Calculated properties

formula, symmetry, functional, density of states within about 0.4 eV of the Fermi level [states/eV per atom]
monoclinic TiZrSb2, "P21, monoclinic", PBEsol, 0.554